- B2AsN (Cm): AM05 (remark: doubtful: it includes the strain energy of another functional's geometry) energy of mixing from BAs and BN in the P63mc structure 500.2 meV/atom